First-principles data

crystal & system & method & remark & average high-frequency dielectric constant ε_∞ \\
\hline
tetragonal (P42/nmc) HfO2 with La on 6.25% of the cation sites, Gd on 6.25% of the cation sites and compensating vacancies on 3.12% of the O sites & stress-free, one quasi-random Hf28La2Gd2O62 cell & r2SCAN+rVV10 & not checked against measurements; the tetragonal cell is distorted, and is tetragonal only on average & 4.68 \\
zirconium-substituted P21/c HfO2 (50% of cation sites) with the dopants filling adjacent cation planes in turn, the planes stacked along the polar phase's b axis & stress-free, Hf16Zr16O64 cell & r2SCAN+rVV10 & not checked against measurements & 4.74 \\
tetragonal (P42/nmc) HfO2:Ba with Ba at a cation-site fraction of 3.12% and compensating V_O at an O-site fraction of 1.56% & clamped to the polar phase's (001) plane at +1% biaxial strain, in its own lowest orientation, one quasi-random Hf31BaO63 cell & PBEsol & not checked against measurements; the tetragonal cell is distorted, and is tetragonal only on average & 5.09 \\
V,N-codoped polar orthorhombic Hf0.5Zr0.5O2 (Pca2₁) with V on 6.25% of cation sites and N on 3.12% of anion sites & stress-free, one quasi-random Hf15Zr15V2O62N2 cell & r2SCAN & not checked against measurements & 5.06 \\
Ba,W-codoped polar orthorhombic ZrO2 (Pca2₁) with 6.25% Ba and 6.25% W on the cation sites & stress-free, one quasi-random Zr28Ba2W2O64 cell & r2SCAN+rVV10 & not checked against measurements & 5.08 \\
tetragonal Hf0.5Zr0.5O2 (P42/nmc) & clamped to the polar phase's (101) plane at -3% biaxial strain, in its own lowest orientation, one quasi-random Hf16Zr16O64 cell & PBEsol & not checked against measurements & 5.36 \\
tetragonal (P42/nmc) Hf0.5Zr0.5O2:Er with Er at a cation-site fraction of 6.25% and compensating V_O at an O-site fraction of 1.56% & clamped to the polar phase's (111) plane at 0% biaxial strain, in its own lowest orientation, one quasi-random Hf15Zr15Er2O63 cell & LDA & not checked against measurements & 5.33 \\
ZrO2:La,Ta (6.25 and 6.25 cat%, respectively) in the monoclinic P21/c phase & stress-free, one quasi-random Zr28La2Ta2O64 cell & r2SCAN & not checked against measurements & 4.87 \\
P21/c ZrO2 co-doped with 12.5% Gd and 6.25% Ce on the cation sublattice, charge-compensated by vacancies on 3.12% of O sites & stress-free, one quasi-random Zr26Gd4Ce2O62 cell & LDA & not checked against measurements & 5.24 \\
(Si, Ti)-codoped t-ZrO2 (P42/nmc) with dopants on 6.25% and 6.25% of cation sites, respectively & stress-free, one quasi-random Zr28Si2Ti2O64 cell & r2SCAN+rVV10 & not checked against measurements; the tetragonal cell is distorted, and is tetragonal only on average; the cell is held, and may deform if free & 5.07 \\
Lu,Ta-codoped polar orthorhombic ZrO2 (Pca2₁) with 3.12% Lu and 3.12% Ta on the cation sites & stress-free, one quasi-random Zr30LuTaO64 cell & r2SCAN & not checked against measurements & 5.03 \\
Zr-doped m-HfO2 (P21/c, 25% of cation sites) with layer-by-layer dopant filling of adjacent cation planes normal to the polar phase's c axis & stress-free, Hf24Zr8O64 cell & HSE06 & not checked against measurements & 4.33 \\
tetragonal (P42/nmc) ZrO2 with In on 3.12% of the cation sites and Nb on 3.12% of the cation sites & stress-free, one quasi-random Zr30InNbO64 cell & r2SCAN+rVV10 & not checked against measurements & 5.12 \\
polar orthorhombic (space group No. 29) ZrO2 with Ce on 12.5% of cation sites, the dopants arranged to fill adjacent cation planes normal to c in turn & stress-free, Zr28Ce4O64 cell & r2SCAN & not checked against measurements & 5.28 \\
HfO2:Al (monoclinic P21/c, Al = 6.25% of cations, compensating V_O = 1.56% of O sites, adjacent cation planes ⊥ polar-phase b filled sequentially with Al) & stress-free, Hf30Al2O63 cell & r2SCAN & not checked against measurements & 4.44 \\
tetragonal (P42/nmc) ZrO2:Sc with Sc at a cation-site fraction of 6.25% and compensating V_O at an O-site fraction of 1.56% & clamped to the polar phase's (111) plane at +3% biaxial strain, in its own lowest orientation, one quasi-random Zr30Sc2O63 cell & r2SCAN & not checked against measurements; the tetragonal cell is distorted, and is tetragonal only on average & 4.92 \\